DFT results

Task: estimate the rev-vdW-DF2 result for the reaction Al(CH3CH(CH2)CH3)Cl* → AlCl* + CH3CH(CH2)CH3* on Al-terminated D023-ZrAl3(110).
Answer: d$_{TS}$(Al-C), breaking bond 2.13 Å, imaginary frequency of the transition state (magnitude, rigid slab) 42 1/cm, net charge on the adsorbate at the saddle point (Bader partitioning) -0.64 e and ZPE difference between transition state and initial state -0.01 eV

Task: estimate the rev-vdW-DF2 result for the loss of one CH$_3$CH(CH$_2$)CH$_3$ ligand from Al(CH$_3$CH(CH$_2$)CH$_3$)2(Cp)* to give Al(CH$_3$CH(CH$_2$)CH$_3$)(Cp)* and CH$_3$CH(CH$_2$)CH$_3$* on the Al/Ru termination of RuAl(110) (remark: the barrier may be too low, as DFT didn't follow the whole path).
Answer: d$_{TS}$(Al-C), breaking bond 2.51 Å, imaginary frequency of the transition state (magnitude, rigid slab) 108 1/cm, net charge on the adsorbate at the saddle point (Bader partitioning) -0.22 e and ZPE difference between transition state and initial state 0.02 eV

Q: What does rev-vdW-DF2 give for Al(CH$_3$CH(CH$_2$)CH$_3$)F* decomposition to AlF* and CH$_3$CH(CH$_2$)CH$_3$* on the Al termination of Ni$_2$Al$_3$(10-11)?
A: The d$_{TS}$(Al-C), breaking bond is 2.62 Å, the imaginary frequency of the transition state (magnitude, rigid slab) is 71 1/cm, the net charge on the adsorbate at the saddle point (Bader partitioning) is -1.05 e and the ZPE difference between transition state and initial state is -0.03 eV.